Calculated properties

| Crystal | Symmetry | Functional | Remark | Formation enthalpy [eV atom⁻¹] |
|---|---|---|---|---|
| AuSn2Bi3 | Cc | hybrid DFT (HSE06) | - | 0.10 |
| orthorhombic As1 Mg1 P1 Sn1 | I2₁2₁2₁ | DFT-PBEsol | - | -0.28 |
| orthorhombic Pb5 Si2 Sn1 | Amm2 | DFT (r2SCAN) | - | 0.30 |
| orthorhombic gallium tantalate | Cmmm | hybrid DFT (HSE06) | doubtful: it includes the strain energy of another functional's geometry | -2.54 |
| TiNbPd4 | Pmmm | hybrid DFT (HSE06) | doubtful: it includes the strain energy of another functional's geometry | -0.64 |
| TiHf3SSe7 | P3m1 | r2SCAN+D3(BJ) | - | -1.52 |
| orthorhombic B2 N1 P1 | Pmn2₁ | hybrid DFT (HSE06) | doubtful: it includes the strain energy of another functional's geometry | -0.37 |
| monoclinic Ba1 O3 Pt1 Sr1 | C2/m | DFT (r2SCAN) | - | -2.23 |
| tetragonal Au5 Pd1 | P4/mmm | DFT-PBEsol | - | -0.04 |
| MgZn2SbAs | C2/m | AM05 | doubtful: it includes the strain energy of another functional's geometry | -0.17 |
| Au2B2STe2Se | C2 | PET-MAD-S 1.6 (machine-learned potential) | - | 0.04 |
| tetragonal Ag2 Au1 Cu1 | P4/mmm | r2SCAN+D3(BJ) | - | 0.03 |
| orthorhombic Co1 Ga2 Y1 | Cmcm | DFT (LDA) | doubtful: it includes the strain energy of another functional's geometry | -0.61 |
| tetragonal Ca1 F4 Pb1 | P4/mmm | DFT (r2SCAN) | - | -3.40 |
| defect chalcopyrite cadmium aluminum selenide | I-4 | hybrid DFT (HSE06) | - | -0.96 |
| tetragonal Ag1 Co1 Hf4 | P4/mmm | DFT-PBEsol | - | -0.19 |